Computed values

Crystal & Symmetry & System & Theory & Remark & Result & expt. \\
\hline
Pd$_{7}$Tl & I4/mmm & - & r2SCAN & - & crystal density 12.55 g/cm3; mean nearest-neighbour distance 2.782 Å; lattice parameter a 3.968 Å; unit-cell parameter c 15.96 Å; average of the 12 shortest interatomic distances from the Tl site 2.836 Å & - \\
ordered Hf$_{0.75}$Zr$_{0.25}$ & Pmm2 & - & r2SCAN & - & crystal density 11.49 g/cm3; mean nearest-neighbour distance 3.139 Å; lattice parameter a 3.210 Å; lattice parameter b 5.073 Å; unit-cell parameter c 5.559 Å; average of the 12 shortest interatomic distances from the Hf site 3.175 Å & - \\
Mo$_{2}$Co$_{3}$Ag & P$\bar{6}$m2 & - & r2SCAN & - & crystal density 9.716 g/cm3; mean nearest-neighbour distance 2.611 Å; lattice parameter a 2.698 Å; unit-cell parameter c 12.91 Å; average of the 12 shortest interatomic distances from the Ag site 2.730 Å & - \\
Li$_{2}$Mg & Cmcm & - & PBEsol & - & crystal density 1.044 g/cm3; mean nearest-neighbour distance 2.929 Å; lattice parameter a 4.882 Å; lattice parameter b 10.13 Å; unit-cell parameter c 4.910 Å; average of the 14 shortest interatomic distances from the Mg site 3.173 Å & - \\
Cd3Sn3Se5Te & P3m1 & - & r2SCAN & - & crystal density 4.973 g/cm3; mean nearest-neighbour distance 2.746 Å; lattice parameter a 4.301 Å; unit-cell parameter c 25.34 Å; average of the 4 shortest interatomic distances from the Sn site 2.996 Å & - \\
MgBiSe$_{2}$Br & C2/m & - & r2SCAN & - & crystal density 5.844 g/cm3; mean nearest-neighbour distance 2.700 Å; lattice parameter a 13.21 Å; lattice parameter b 4.033 Å; unit-cell parameter c 10.05 Å; lattice angle β of the conventional cell 90.38 degrees & - \\
LaAu2Cu2 & I4/mmm & - & PBEsol & - & crystal density 11.42 g/cm3; mean nearest-neighbour distance 2.682 Å; lattice parameter a 4.024 Å; unit-cell parameter c 11.85 Å; average of the 8 shortest interatomic distances from the Cu site 2.704 Å & - \\
Mg4P6As12S & I-43m & - & r2SCAN & - & crystal density 3.367 g/cm3; mean nearest-neighbour distance 2.326 Å; lattice parameter a 10.62 Å; average of the 2 shortest interatomic distances from the As site 2.286 Å & - \\
W$_{3}$Zn & Pm$\bar{3}$n & - & PBEsol & - & crystal density 17.07 g/cm3; mean nearest-neighbour distance 2.539 Å; lattice parameter a 4.933 Å; average of the 14 shortest interatomic distances from the W site 2.866 Å & - \\
Mg$_{3}$Ga & Pm$\bar{3}$m & - & PBEsol & - & crystal density 2.954 g/cm3; mean nearest-neighbour distance 3.049 Å; lattice parameter a 4.312 Å; average of the 12 shortest interatomic distances from the Ga site 3.049 Å & - \\
Sr$_{2}$AuP & R$\bar{3}$m & - & r2SCAN & - & crystal density 5.307 g/cm3; mean nearest-neighbour distance 3.096 Å; lattice parameter a 4.518 Å; unit-cell parameter c 21.41 Å; shortest interatomic distance involving Au 3.310 Å & - \\
Zr$_{2}$Cu$_{4}$SiGe$_{3}$ & Amm2 & - & r2SCAN & - & crystal density 7.499 g/cm3; mean nearest-neighbour distance 2.461 Å; lattice parameter a 5.376 Å; lattice parameter b 5.373 Å; unit-cell parameter c 10.46 Å; average nearest-neighbor distance around Si (CN = 5) 2.330 Å & - \\
HfVTi$_{2}$S$_{8}$ & P3m1 & - & r²SCAN+rVV10 & - & crystal density 4.098 g/cm3; mean nearest-neighbour distance 2.439 Å; lattice parameter a 3.442 Å; average of the 6 shortest interatomic distances from the V site 2.402 Å & - \\
Al5GaSn & P4/mmm & - & r2SCAN & - & crystal density 4.054 g/cm3; mean nearest-neighbour distance 2.735 Å; lattice parameter a 4.076 Å; unit-cell parameter c 7.972 Å; average distance from the Al site to its first coordination shell 2.996 Å & - \\
Cu3CeBi2 & P-3m1 & - & PBEsol & - & crystal density 10.15 g/cm3; mean nearest-neighbour distance 2.759 Å; lattice parameter a 4.389 Å; unit-cell parameter c 7.341 Å; average distance from the Cu site to its first coordination shell 2.792 Å & - \\
As$_{2}$O$_{3}$ (diarsenic trioxide) & P$\bar{4}$2$_{1}$c & - & r2SCAN & - & crystal density 3.925 g/cm3; mean nearest-neighbour distance 1.798 Å; lattice parameter a 8.044 Å; unit-cell parameter c 5.174 Å; average of the 5 shortest interatomic distances from the As site 2.238 Å & As2O3 (arsenolite, Fd-3m): density = 3.86 g/cm³ (298 K) \\
Fe2C & I4/mcm & - & r2SCAN & - & crystal density 7.686 g/cm3; mean nearest-neighbour distance 2.116 Å; lattice parameter a 4.840 Å; unit-cell parameter c 4.564 Å; average of the 10 shortest interatomic distances from the C site 2.149 Å & Fe2C (phase not stated): density = 7.185 g/cm³ (X-ray) \\
ZnCd$_{2}$HgS$_{3}$Se & Pm & - & HSE06 & - & crystal density 5.538 g/cm3; mean nearest-neighbour distance 2.471 Å; lattice parameter a 7.154 Å; lattice parameter b 4.118 Å; unit-cell parameter c 7.189 Å; lattice angle β of the conventional cell 109.5 degrees & - \\
Na$_{2}$La$_{2}$Se$_{3}$S & Cm & - & r2SCAN & - & crystal density 4.421 g/cm3; mean nearest-neighbour distance 2.983 Å; lattice parameter a 13.91 Å; lattice parameter b 4.334 Å; unit-cell parameter c 7.508 Å; lattice angle β of the conventional cell 100.4 degrees & - \\
CoBi$_{2}$O$_{6}$ & P$\bar{3}$1m & [0001] axis strained uniaxially by +1.6% & r2SCAN & - & crystal density 8.342 g/cm3 & - \\
Y$_{4}$NbV$_{3}$Si$_{4}$ & I$\bar{4}$2m & - & r2SCAN & doubtful & crystal density 5.039 g/cm3; mean nearest-neighbour distance 2.699 Å; lattice parameter a 5.528 Å; unit-cell parameter c 15.39 Å; average of the 5 shortest interatomic distances from the Y site 2.998 Å & - \\
InAl$_{2}$GaBAs$_{5}$ & Cm & - & HSE06 & - & crystal density 4.759 g/cm3; mean nearest-neighbour distance 2.327 Å; lattice parameter a 20.66 Å; lattice parameter b 3.919 Å; unit-cell parameter c 5.583 Å; lattice angle β of the conventional cell 105.6 degrees & - \\
HfPt$_{2}$Au & P4/mmm & - & r2SCAN & - & crystal density 18.88 g/cm3; mean nearest-neighbour distance 2.866 Å; lattice parameter a 4.100 Å; unit-cell parameter c 4.004 Å; average of the 12 shortest interatomic distances from the Au site 2.877 Å & - \\
HfPbGe$_{2}$O$_{8}$ & P2/m & - & r2SCAN & - & crystal density 8.097 g/cm3; mean nearest-neighbour distance 1.935 Å; lattice parameter a 4.675 Å; lattice parameter b 3.084 Å; unit-cell parameter c 9.375 Å; lattice angle β of the conventional cell 91.19 degrees & - \\